Computed values

crystal, symmetry, case, theory, remark, substitution energy [eV]
Hf3ZrS7Te, "P3m1, trigonal", "Y-on-Zr substitution (Y_Zr), 1 in 4", r²SCAN-L, doubtful: it includes the strain energy of another functional's geometry, -0.3